formula & case & method & remark & result \\
\hline
freestanding ZrO2 membrane with (110) faces and 3 cation layers, derived from the polar oIII polymorph (Pca2_1) & polar c axis, bare surfaces & HSE06 on r2SCAN+rVV10 geometries & not checked against measurements; the film left that phase as it relaxed, and what it became depends on the search; the k-mesh can miss a band edge & ionisation energy (mean of both faces) 7.70 eV; electron affinity (mean of both faces) 2.78 eV; calculated band gap (counting any surface states) 4.92 eV \\
a free-standing (110) film of 8 cation layers cut from monoclinic (P21/c) HfO2 & with 1 × (O added as a peroxide) on each face per 38 Å² cell & r2SCAN+rVV10 & the same calculation in HSE06 missed its lab check; the k-mesh can miss a band edge & ionisation energy (from the bulk band edge, mean of both faces) 6.62 eV \\
freestanding Hf0.5Zr0.5O2 membrane with (011) faces and 8 cation layers, derived from the polar oIII polymorph (Pca2_1) & bulk P ∥ c, alternating Hf/Zr planes, unpassivated, faces labeled by P as cut & r2SCAN+rVV10 & not checked against measurements; the film left that phase as it relaxed, and what it became depends on the search; the k-mesh can miss a band edge & ionisation energy (polarization's positive face) 6.17 eV; ionisation energy (polarization's negative face) 6.17 eV; electron affinity (polarization's positive face) 2.00 eV; electron affinity (polarization's negative face) 2.00 eV; calculated band gap (counting any surface states) 4.16 eV \\
(10-10)-cut slab of B4 (wurtzite, P63mc) ZnO with 6 cationic layers and vacuum on both sides & clean film held at -2% biaxial lattice strain & r2SCAN+rVV10 & the same calculation in HSE06 missed its lab check; the k-mesh can miss a band edge & ionisation energy (from the bulk band edge, mean of both faces) 6.26 eV \\
a free-standing (100) film of 10 cation layers cut from α-PbO2-type (Pbcn) SnO2 & indexed on a 4.7 × 5.7 × 5.2 Å cell, bare & one-shot HSE06 on r2SCAN+rVV10 orbitals and geometries & not checked against measurements; the k-mesh can miss a band edge & ionisation energy (mean of both faces) 9.13 eV \\
freestanding Hf0.5Zr0.5O2 membrane with (100) faces and 6 cation layers, derived from the polar oIII polymorph (Pca2_1) & polar axis c, Hf and Zr in alternate planes, 1×2 cell, bare, doped with 1 Si for Hf per 51 Å² cell, dopants in the second cation layer at the face with the lower vacuum level before doping & r2SCAN+rVV10 & not checked against measurements; the doped film is only metastable; the k-mesh can miss a band edge & ionisation energy (face with the higher vacuum level before doping) 7.59 eV; ionisation energy (face with the lower vacuum level before doping) 7.47 eV; electron affinity (face with the higher vacuum level before doping) 3.58 eV; electron affinity (face with the lower vacuum level before doping) 3.46 eV; calculated band gap (counting any surface states) 4.01 eV \\
a free-standing (001) film of 6 cation layers cut from monoclinic (P21/c) HfO2 & 2×1 cell, bare, doped with 2 Al for Hf and 1 O vacancy per 53 Å² cell, dopants in the middle layers & r2SCAN+rVV10 & not checked against measurements; the k-mesh can miss a band edge & ionisation energy (face with the higher vacuum level) 7.42 eV; ionisation energy (face with the lower vacuum level) 7.20 eV; electron affinity (face with the higher vacuum level) 3.41 eV; electron affinity (face with the lower vacuum level) 3.20 eV; calculated band gap (counting any surface states) 4.00 eV \\
a free-standing (100) film of 6 cation layers cut from rutile (P42/mnm) TiO2 & 2×2 cell, with 3 × (O replaced by 2 F) on each face per 54 Å² cell & r2SCAN+rVV10 & not checked against measurements; the k-mesh can miss a band edge & ionisation energy (mean of both faces) 8.68 eV; electron affinity (mean of both faces) 6.11 eV; calculated band gap (counting any surface states) 2.58 eV \\